Computed values

- intermetallic MgAu<sub>2</sub>Zn [P4/mmm]: DFT-PBEsol formation enthalpy -0.41 eV/atom
- NiPd3Zn4As4 [P-43m]: DFT-HSE06 bulk modulus B<sub>0</sub> 114 GPa